Relaxed structures from a DFT study of interstitial O at the threading mixed (a+c) dislocation in AlN (P63mc)

They can include metastable forms and reference structures, such as a clean host or a free molecule. Learned potentials proposed many of the starting structures, and made any amorphous part.

The defect in the dipole's cell (Al336N336O, net moment 2 μB), relaxed in r2SCAN:
673
Lattice="18.421 -18.8895 1.8583 18.7425 18.8895 -2.6399 0 0 9.9566" pbc="T T T"
N 22.906 11.649 -1.53
Al 27.496 7.216 -1.38
N 19.845 11.699 -1.406
N 16.714 11.762 -1.448
Al 25.943 9.842 -1.253
N 21.595 14.373 -1.256
N 15.371 14.549 -1.274
Al 13.488 9.964 -1.185
N 18.534 14.425 -1.205
Al 24.44 7.196 -1.066
Al 26.079 4.561 -1.024
Al 15.103 7.221 -1.016
Al 22.882 9.865 -0.987
Al 24.473 12.514 -1.003
Al 18.255 7.222 -0.889
Al 21.368 7.199 -0.907
Al 16.652 9.934 -0.942
Al 19.791 9.895 -0.883
Al 15.156 12.697 -0.904
N 20.421 17.108 -0.941
N 17.347 17.196 -0.889
Al 27.878 1.984 -0.765
Al 16.825 4.527 -0.809
Al 19.951 4.523 -0.776
Al 23.035 4.514 -0.842
Al 18.322 12.607 -0.762
Al 21.423 12.568 -0.801
Al 31.348 1.268 -0.689
Al 24.824 1.841 -0.685
Al 34.486 1 -0.609
Al 18.663 1.827 -0.591
Al 21.747 1.821 -0.615
Al 29.572 -0.564 -0.539
Al 20.127 15.292 -0.538
Al 17.073 15.364 -0.521
Al 26.606 -0.816 -0.438
N 31.888 4.682 -0.268
Al 18.945 18.027 -0.223
Al 9.442 0.46 -0.075
Al 33.419 3.706 -0.07
Al 28.375 -3.485 -0.028
N 7.091 4.41 -0.024
Al 6.559 0.781 0.06
Al 3.504 0.87 0.079
Al 13.17 -3.681 0.236
N 8.821 7.085 0.272
Al 30.264 -6.252 0.422
Al 5.429 3.536 0.388
N 29.066 4.557 0.412
N 10.373 9.885 0.392
N 10.372 4.272 0.463
N 27.461 7.214 0.498
N 8.726 -4.677 0.645
Al 8.62 3.436 0.593
N 11.96 7.125 0.623
N 25.909 9.862 0.631
Al 11.763 -6.379 0.718
Al 30.658 3.648 0.748
Al 7.184 6.2 0.683
N 13.514 9.982 0.733
N 7.18 -7.29 0.807
N 24.429 7.192 0.822
N 13.671 4.422 0.948
N 26.083 4.53 0.858
Al 29.043 6.351 0.917
N 15.12 7.212 0.897
N 22.862 9.876 0.905
N 24.428 12.551 0.884
Al 10.256 -9.031 0.995
Al 10.278 -3.88 1.011
N 32.764 -1.513 1.025
Al 10.358 6.128 1.016
N 18.268 7.214 1.015
N 21.371 7.195 0.989
N 16.668 9.935 0.964
N 19.789 9.899 1.017
N 15.189 12.729 1.01
N 31.222 1.843 1.097
N 27.939 1.895 1.128
N 16.846 4.507 1.099
N 19.969 4.509 1.125
N 23.049 4.5 1.051
Al 27.481 8.981 1.058
N 18.319 12.621 1.142
N 21.396 12.591 1.096
Al 8.749 -6.424 1.217
N 5.843 -4.585 1.183
N 24.851 1.815 1.215
Al 11.929 8.988 1.151
N 29.563 -0.62 1.344
N 34.471 1.109 1.289
N 12.495 1.62 1.318
N 15.594 1.773 1.302
N 18.685 1.809 1.311
N 21.77 1.804 1.285
Al 25.997 6.321 1.329
Al 13.508 11.847 1.313
Al 27.655 3.694 1.419
Al 13.55 6.272 1.397
Al 15.066 9.047 1.444
Al 24.418 8.969 1.386
N 20.114 15.329 1.358
N 17.124 15.379 1.375
N 7.805 -1.973 1.504
N 20.487 -0.901 1.511
N 23.554 -0.899 1.486
N 26.6 -0.845 1.456
Al 12.154 3.45 1.525
Al 32.655 -3.289 1.624
O 30.896 -3.191 1.625
N 4.748 -1.837 1.621
N 11.313 -1.33 1.628
N 14.336 -0.988 1.627
N 17.414 -0.91 1.555
Al 24.618 3.623 1.642
Al 16.706 6.328 1.587
Al 19.836 6.314 1.633
Al 22.932 6.298 1.551
Al 18.222 9.017 1.585
Al 21.339 8.983 1.564
Al 22.928 11.64 1.559
Al 16.707 11.731 1.61
N 22.32 -14.393 1.711
N 19.208 -14.338 1.737
Al 7.401 -3.754 1.741
N 19.203 -3.608 1.735
N 22.271 -3.616 1.698
N 25.336 -3.6 1.729
Al 34.31 -0.713 1.696
Al 15.312 3.594 1.704
Al 21.542 3.612 1.746
Al 19.851 11.676 1.673
N 18.927 18.072 1.672
N 9.413 0.49 1.787
Al 18.44 3.622 1.765
N 33.375 3.816 1.819
Al 21.606 14.349 1.831
N 16.153 -14.27 1.901
N 20.921 -11.692 1.867
N 24.064 -11.749 1.912
N 19.412 -8.994 1.949
N 22.524 -9.031 1.91
N 20.904 -6.319 1.852
N 24.012 -6.334 1.87
N 16.151 -3.628 1.855
N 28.353 -3.506 1.852
Al 31.116 -1.352 1.941
N 6.567 0.82 1.949
Al 23.347 0.916 1.92
Al 26.444 0.978 1.861
Al 29.583 1.194 1.856
Al 18.579 14.388 1.884
Al 15.542 14.483 1.907
Al 18.846 -17.972 1.978
N 17.827 -11.646 1.978
N 25.662 -9.054 2.011
N 17.821 -6.305 1.951
N 27.14 -6.296 2.008
Al 4.425 -3.646 2.002
Al 14.118 0.843 2
N 3.52 0.9 1.977
Al 17.18 0.906 1.978
Al 20.26 0.912 1.959
Al 32.961 2.028 2.023
N 16.333 -8.977 2.132
N 13.143 -3.756 2.101
Al 25.125 -1.775 2.149
Al 28.17 -1.67 2.134
Al 20.419 17.079 2.138
Al 20.732 -15.297 2.224
N 14.765 -6.34 2.185
Al 18.986 -1.797 2.191
Al 22.054 -1.8 2.155
Al 11.173 0.528 2.17
Al 17.365 17.147 2.171
Al 17.666 -15.253 2.311
N 14.766 -11.603 2.26
N 30.312 -6.184 2.302
Al 15.927 -1.818 2.273
Al 9.487 -1.478 2.333
Al 6.36 -1.016 2.288
N 5.451 3.571 2.295
Al 22.462 -12.624 2.418
Al 17.712 -4.504 2.442
Al 20.761 -4.51 2.353
Al 23.835 -4.513 2.356
Al 12.889 -1.966 2.393
Al 3.271 -0.921 2.359
Al 19.366 -12.582 2.455
Al 20.963 -9.909 2.5
Al 24.078 -9.946 2.528
N 13.259 -8.977 2.46
Al 19.379 -7.203 2.511
Al 22.465 -7.225 2.465
Al 25.588 -7.228 2.543
Al 26.91 -4.461 2.467
N 8.637 3.443 2.485
N 30.377 3.968 2.527
Al 17.888 -9.88 2.619
N 11.711 -6.347 2.596
Al 8.196 1.601 2.648
N 7.21 6.218 2.591
Al 16.313 -12.535 2.654
N 11.725 -11.608 2.696
Al 27.219 -9.966 2.708
Al 16.331 -7.201 2.691
Al 14.705 -4.55 2.651
Al 29.999 -4.324 2.683
Al 5.117 1.744 2.664
Al 2.035 1.807 2.679
Al 28.735 -7.159 2.773
N 10.15 -3.663 2.779
Al 32.018 4.72 2.838
N 28.949 6.377 2.802
Al 14.835 -9.852 2.888
N 10.205 -9.007 2.874
N 10.413 6.127 2.939
N 27.423 8.975 2.943
Al 13.29 -7.212 3.018
Al 7.095 4.373 3.04
Al 13.297 -12.491 3.053
N 8.694 -6.369 3.095
Al 11.704 -4.559 3.11
N 11.965 8.967 3.067
N 25.934 6.298 3.219
N 13.539 11.828 3.227
Al 11.786 -9.864 3.286
N 27.528 3.658 3.287
N 13.58 6.254 3.307
Al 8.793 7.078 3.335
N 24.377 8.956 3.276
N 32.735 -3.182 3.443
N 12.137 3.457 3.418
N 22.89 6.275 3.446
N 15.088 9.04 3.356
N 22.908 11.648 3.449
Al 10.264 -7.258 3.464
N 24.548 3.583 3.535
Al 10.41 4.3 3.545
Al 29.017 4.677 3.548
N 16.704 6.313 3.493
N 19.814 6.297 3.533
N 18.224 9.015 3.489
N 21.319 8.978 3.46
Al 10.351 9.892 3.458
N 16.727 11.742 3.522
N 7.304 -3.667 3.605
N 34.362 -0.649 3.581
N 15.292 3.571 3.611
N 21.496 3.581 3.645
Al 27.477 7.242 3.601
N 19.85 11.693 3.572
N 31.304 -0.622 3.662
N 18.408 3.597 3.67
Al 11.941 7.136 3.682
Al 25.938 9.851 3.726
N 21.606 14.37 3.726
Al 8.851 -4.632 3.763
N 23.309 0.879 3.822
N 26.42 0.939 3.763
N 29.563 1.301 3.76
Al 13.481 9.975 3.783
N 18.563 14.416 3.789
N 15.512 14.469 3.797
N 18.853 -17.93 3.88
Al 7.231 -7.274 3.903
N 4.371 -3.6 3.891
N 14.093 0.806 3.895
N 17.148 0.872 3.877
N 20.221 0.878 3.86
N 32.992 2.033 3.914
Al 24.435 7.199 3.912
N 28.214 -1.697 4.03
N 11.155 0.557 4.045
Al 13.647 4.465 4.008
Al 26.058 4.562 3.955
Al 15.101 7.222 3.961
Al 16.657 9.923 4.036
Al 22.88 9.865 3.992
Al 24.472 12.517 3.976
N 20.433 17.102 4.041
N 20.745 -15.267 4.126
N 18.949 -1.831 4.09
N 22.026 -1.832 4.057
N 25.118 -1.804 4.053
Al 32.814 -1.52 4.131
Al 23.031 4.513 4.137
Al 18.256 7.219 4.09
Al 21.367 7.198 4.072
Al 19.792 9.892 4.097
Al 15.165 12.645 4.091
N 17.363 17.167 4.084
N 17.665 -15.206 4.204
N 15.888 -1.858 4.169
N 9.432 -1.373 4.233
N 6.308 -0.96 4.19
Al 27.903 2.001 4.187
Al 16.824 4.527 4.169
Al 19.95 4.522 4.203
Al 18.323 12.599 4.215
Al 21.424 12.566 4.178
N 19.363 -12.559 4.35
N 22.472 -12.6 4.319
Al 5.866 -4.607 4.281
N 17.67 -4.532 4.334
N 20.736 -4.533 4.251
N 23.837 -4.532 4.261
N 12.872 -2.022 4.271
N 3.229 -0.872 4.257
Al 31.406 1.166 4.322
Al 24.835 1.839 4.293
N 20.956 -9.901 4.398
N 24.086 -9.939 4.435
N 19.352 -7.212 4.406
N 22.456 -7.231 4.367
N 26.966 -4.473 4.379
Al 34.527 1.044 4.368
Al 12.497 1.687 4.388
Al 15.579 1.803 4.377
Al 18.664 1.827 4.387
Al 21.751 1.82 4.363
Al 20.135 15.287 4.446
N 16.296 -12.503 4.541
N 17.865 -9.871 4.51
N 25.599 -7.234 4.454
N 14.642 -4.586 4.534
Al 29.576 -0.562 4.457
N 8.148 1.666 4.539
Al 17.089 15.344 4.484
Al 17.367 -17.009 4.601
N 27.244 -9.976 4.622
N 16.287 -7.211 4.578
N 30.092 -4.395 4.561
Al 7.755 -2.046 4.604
Al 17.401 -0.886 4.634
Al 20.474 -0.884 4.59
Al 23.549 -0.881 4.567
Al 26.622 -0.82 4.551
N 5.082 1.792 4.562
N 2.004 1.851 4.577
N 28.765 -7.186 4.683
Al 4.728 -1.869 4.7
Al 11.286 -1.209 4.723
Al 14.326 -0.945 4.704
N 31.873 4.663 4.698
Al 18.952 18.02 4.749
Al 19.246 -14.366 4.82
Al 22.342 -14.419 4.787
N 14.798 -9.843 4.773
Al 19.197 -3.591 4.816
Al 22.268 -3.6 4.777
Al 25.362 -3.575 4.817
N 13.256 -12.435 4.933
Al 20.938 -11.701 4.946
N 13.231 -7.235 4.901
Al 20.902 -6.307 4.931
Al 24.004 -6.318 4.943
Al 16.154 -3.602 4.941
Al 28.53 -3.505 4.945
Al 9.444 0.46 4.902
Al 33.41 3.693 4.9
Al 16.217 -14.298 4.999
Al 24.061 -11.757 4.983
Al 19.427 -8.99 5.032
Al 22.521 -9.025 4.986
Al 17.831 -6.29 5.036
N 11.616 -4.636 4.978
Al 6.563 0.781 5.038
N 7.093 4.411 4.954
Al 17.867 -11.655 5.064
Al 25.647 -9.044 5.081
Al 27.134 -6.272 5.075
Al 3.512 0.871 5.057
N 11.734 -9.87 5.167
Al 16.366 -8.967 5.223
Al 13.17 -3.679 5.213
N 10.203 -7.283 5.343
Al 14.789 -6.317 5.28
Al 30.284 -6.109 5.339
N 8.823 7.088 5.25
Al 14.837 -11.598 5.356
Al 5.432 3.537 5.366
N 10.372 4.272 5.441
N 28.998 4.628 5.382
N 10.382 9.892 5.37
N 27.447 7.235 5.482
Al 13.306 -8.979 5.555
N 8.728 -4.671 5.624
Al 8.621 3.436 5.571
N 11.959 7.121 5.601
N 25.902 9.871 5.611
Al 11.762 -6.373 5.696
Al 7.185 6.202 5.66
N 13.509 9.961 5.705
Al 11.779 -11.606 5.795
N 7.179 -7.285 5.785
Al 30.575 3.84 5.766
N 26.064 4.54 5.837
N 24.421 7.199 5.799
N 13.671 4.421 5.926
Al 29.025 6.395 5.921
N 15.12 7.208 5.875
N 16.665 9.933 5.945
N 22.857 9.882 5.884
N 24.42 12.555 5.864
Al 10.251 -9.019 5.973
Al 10.278 -3.872 5.992
N 32.747 -1.484 6.012
N 23.044 4.502 6.03
Al 10.358 6.127 5.994
N 18.267 7.214 5.994
N 21.367 7.198 5.968
Al 27.474 8.997 6.043
N 19.784 9.905 5.997
N 15.154 12.668 5.996
N 27.935 1.931 6.078
N 16.846 4.506 6.077
N 19.968 4.509 6.103
Al 11.926 8.98 6.128
N 18.295 12.625 6.118
N 21.385 12.596 6.074
Al 8.747 -6.418 6.196
N 5.846 -4.584 6.162
Al 32.545 -3.305 6.155
N 31.409 1.362 6.22
N 24.858 1.814 6.192
N 29.576 -0.598 6.324
N 34.522 1.078 6.275
N 12.495 1.619 6.296
N 15.595 1.772 6.28
N 18.686 1.809 6.289
N 21.774 1.803 6.263
Al 25.985 6.331 6.31
Al 13.495 11.802 6.283
N 20.05 15.327 6.342
N 26.644 -0.854 6.446
Al 27.633 3.721 6.404
Al 13.55 6.27 6.375
Al 15.066 9.041 6.42
Al 24.412 8.975 6.366
N 16.942 15.374 6.372
N 17.358 -16.957 6.498
N 7.806 -1.972 6.483
N 17.417 -0.911 6.533
N 20.495 -0.902 6.49
N 23.572 -0.9 6.465
Al 12.154 3.449 6.504
Al 22.928 6.3 6.53
Al 21.334 8.987 6.543
Al 22.919 11.646 6.538
N 4.753 -1.838 6.601
N 11.312 -1.332 6.606
N 14.337 -0.989 6.606
Al 24.612 3.623 6.623
Al 16.706 6.327 6.566
Al 19.835 6.315 6.612
Al 18.22 9.019 6.564
Al 16.694 11.733 6.599
N 18.885 18.06 6.646
N 22.323 -14.39 6.69
N 19.211 -14.331 6.715
Al 7.401 -3.752 6.721
N 19.211 -3.608 6.713
N 22.293 -3.615 6.677
N 25.403 -3.595 6.717
Al 34.349 -0.744 6.677
Al 15.312 3.593 6.683
Al 18.44 3.622 6.744
Al 21.541 3.612 6.725
Al 19.837 11.687 6.651
Al 15.257 14.469 6.742
N 20.923 -11.689 6.845
N 20.91 -6.318 6.83
N 24.025 -6.33 6.847
N 16.154 -3.629 6.833
Al 31.338 -0.535 6.8
N 9.415 0.491 6.764
Al 26.456 0.977 6.835
N 33.386 3.784 6.77
Al 21.569 14.354 6.809
N 16.147 -14.27 6.883
N 24.066 -11.745 6.891
N 19.414 -8.993 6.928
N 22.527 -9.027 6.889
N 17.823 -6.306 6.93
N 28.598 -3.509 6.859
N 6.57 0.82 6.928
Al 20.262 0.911 6.937
Al 23.352 0.915 6.897
Al 29.541 1.295 6.87
Al 18.477 14.396 6.856
Al 18.86 -17.963 6.953
N 17.827 -11.645 6.956
N 25.667 -9.045 6.991
N 27.167 -6.288 6.984
Al 4.428 -3.646 6.982
Al 14.118 0.842 6.978
N 3.526 0.899 6.956
Al 17.182 0.906 6.956
Al 33.036 2.004 7.034
N 16.333 -8.979 7.112
N 13.143 -3.757 7.079
Al 22.066 -1.8 7.133
Al 25.153 -1.771 7.128
Al 28.261 -1.672 7.116
Al 11.174 0.528 7.149
Al 20.39 17.079 7.115
Al 20.735 -15.294 7.202
N 14.764 -11.609 7.241
N 14.767 -6.341 7.163
Al 18.99 -1.797 7.169
Al 17.315 17.139 7.166
Al 17.672 -15.24 7.295
N 30.362 -6.161 7.28
Al 20.773 -4.509 7.33
Al 23.871 -4.508 7.329
Al 15.929 -1.819 7.252
Al 9.485 -1.473 7.311
Al 6.361 -1.015 7.268
Al 3.274 -0.922 7.338
N 5.452 3.571 7.273
Al 19.369 -12.578 7.434
Al 22.464 -12.621 7.396
N 13.261 -8.977 7.439
Al 22.473 -7.22 7.442
Al 17.716 -4.504 7.42
Al 27.023 -4.445 7.418
Al 12.89 -1.967 7.372
Al 20.966 -9.906 7.478
Al 24.082 -9.941 7.506
Al 19.382 -7.202 7.489
Al 25.604 -7.215 7.52
N 8.639 3.443 7.463
N 30.452 3.683 7.538
Al 16.313 -12.535 7.635
Al 17.889 -9.88 7.598
N 11.712 -6.348 7.574
Al 14.706 -4.551 7.629
Al 8.198 1.6 7.627
Al 5.12 1.743 7.642
N 7.209 6.216 7.569
N 11.724 -11.607 7.674
Al 27.224 -9.96 7.682
Al 16.331 -7.202 7.67
Al 28.761 -7.14 7.726
Al 2.042 1.804 7.658
Al 30.291 -4.315 7.779
N 10.148 -3.665 7.762
Al 31.981 4.611 7.833
N 28.97 6.333 7.798
Al 14.834 -9.855 7.87
N 10.204 -9.004 7.854
N 10.412 6.126 7.917
N 27.429 8.961 7.926
Al 13.296 -12.489 8.043
Al 13.291 -7.212 7.996
N 32.119 -3.475 7.978
Al 7.095 4.372 8.018
N 11.964 8.964 8.048
N 8.691 -6.368 8.074
Al 11.704 -4.56 8.089
N 25.937 6.295 8.196
N 13.529 11.812 8.207
Al 11.787 -9.86 8.264
N 27.555 3.656 8.278
N 13.581 6.253 8.286
Al 8.79 7.074 8.312
N 15.089 9.038 8.333
N 24.378 8.955 8.254
Al 10.263 -7.255 8.443
N 12.137 3.457 8.396
N 22.892 6.276 8.425
N 21.318 8.98 8.438
Al 10.34 9.871 8.436
N 24.557 3.586 8.515
Al 10.41 4.299 8.524
Al 29.139 4.584 8.484
N 16.705 6.313 8.472
N 19.813 6.299 8.512
N 18.22 9.021 8.468
N 7.294 -3.666 8.586
N 34.257 -0.751 8.555
N 15.293 3.571 8.589
N 18.409 3.597 8.648
N 21.498 3.583 8.624
Al 8.844 -4.631 8.743
N 31.312 -0.552 8.67
N 26.397 0.939 8.737
N 29.474 1.224 8.738
Al 11.941 7.133 8.662
N 20.218 0.879 8.838
N 23.301 0.88 8.798
N 18.87 -17.937 8.856
Al 7.225 -7.267 8.884
N 4.347 -3.599 8.872
N 14.092 0.806 8.873
N 17.146 0.872 8.855
N 33.017 2.039 8.904
N 22.02 -1.832 9.033
N 25.106 -1.806 9.028
N 28.202 -1.721 9.02
N 11.153 0.556 9.023
Al 13.647 4.465 8.987
N 20.748 -15.269 9.104
N 15.886 -1.86 9.147
N 18.946 -1.832 9.068
Al 32.666 -1.639 9.107
N 17.673 -15.213 9.188
N 20.729 -4.535 9.227
N 23.818 -4.538 9.23
N 12.87 -2.023 9.249
N 9.427 -1.372 9.211
N 6.299 -0.96 9.169
N 3.21 -0.875 9.236
N 19.363 -12.56 9.329
N 22.472 -12.601 9.297
N 22.452 -7.234 9.344
Al 5.851 -4.603 9.261
N 17.666 -4.535 9.312
N 26.916 -4.492 9.317
N 20.954 -9.902 9.376
N 24.084 -9.941 9.412
N 19.35 -7.214 9.384
N 25.591 -7.239 9.431
Al 12.496 1.687 9.367
Al 15.578 1.803 9.355
N 16.295 -12.513 9.519
N 17.863 -9.875 9.489
N 14.641 -4.589 9.512
Al 23.541 -0.88 9.544
N 8.145 1.665 9.517
N 5.076 1.79 9.54
Al 17.39 -17.018 9.585
N 27.239 -9.982 9.597
N 16.284 -7.218 9.557
N 28.748 -7.208 9.646
N 29.841 -4.583 9.557
Al 7.75 -2.044 9.583
Al 17.399 -0.887 9.612
Al 20.47 -0.884 9.568
N 1.992 1.845 9.557
Al 4.715 -1.867 9.679
Al 11.284 -1.209 9.702
Al 14.324 -0.946 9.682
Al 19.249 -14.367 9.8
Al 22.343 -14.42 9.765
N 14.792 -9.863 9.753
Al 19.192 -3.592 9.793
Al 22.257 -3.601 9.753
Al 25.328 -3.581 9.781
N 13.252 -12.504 9.915
Al 20.937 -11.702 9.924
N 13.231 -7.243 9.88
Al 20.898 -6.308 9.908
Al 23.997 -6.32 9.92
Al 16.152 -3.603 9.92
Al 16.211 -14.309 9.971
Al 24.06 -11.758 9.96
Al 17.864 -11.659 10.043
Al 19.424 -8.992 10.01
Al 22.519 -9.027 9.963
Al 17.828 -6.294 10.014
N 11.617 -4.642 9.956
N 11.738 -9.891 10.144
Al 25.642 -9.049 10.057
Al 27.119 -6.278 10.05
Al 16.36 -8.977 10.201
Al 14.823 -11.628 10.334
N 10.205 -7.292 10.322
Al 14.787 -6.321 10.259
Al 13.305 -8.989 10.534
Al 11.792 -11.634 10.777
N 17.335 -16.988 11.479
